Simulation summary

DFT (PBEsol) gives the Br(Se) defect (site 2 of 3) in Na2GeSe3 in P2_1/c, #14 (sublattice concentration 1/24) a M_tot per cell of 1 μ_B and a maximum atom-resolved spin moment of 0.195 μ_B.
DD-r2SCANH gives zinc(II) oxalate in P2_1/c, #14 a calculated largest eigenvalue gap in the neighborhood of the Fermi level of 7.106 eV and a calculated E_gap (HOMO-LUMO) of 7.106 eV.
HSE06+D3(BJ) predicts that a sheet of PbMn2Br6 in C2/m (1 layer) (remark: doubtful) has a hole effective mass (harmonic mean over directions) of 2.117 m_0.
HSE06 hybrid DFT gives a (100) thin film of CsVS3 (film thickness ~10 Å, plane indexed on the ordered lattice, O replacing the outermost S atoms) a net magnetization of 0.10 μ_B/atom.
N12 predicts that a neutral H interstitial in ZrTa2 in Fd-3m (24-atom cell, Ta-rich) (remark: doubtful: it includes the strain energy of another functional's geometry) has a defect formation enthalpy ΔHf of -0.89 eV.
MACE-MPA-0 (machine-learned potential) predicts that the Bi(W) defect (next to 5 S and 1 Te) in a sheet of W2S3Te (sublattice concentration 1/12) has an energy of substitution of 3.39 eV.
DFT (PBEsol) predicts that the (001) face of indium(I) tetraiodoindate(III) in Pnna, #52 (film 5.5 angstroms in thickness) has an ionisation energy of 5.92 eV.
HISS+SOC gives the (010) face of LaBiO3 in P2_1/c, #14 (film 6.3 angstroms in thickness) a calculated lowest direct band-gap energy E_dir of 4.010 eV.